r2SCAN+D4 gives indium gallium aluminum oxide (In2GaAlO6) (space group P-6m2, #187) (remark: doubtful: it includes the strain energy of another functional's geometry) an E_form of -2.34 eV per atom.

SCAN gives ruthenium nickel silicide (RuNiSi4) (space group R-3m, #166) (remark: doubtful: it includes the strain energy of another functional's geometry) an E_form of -0.35 eV per atom.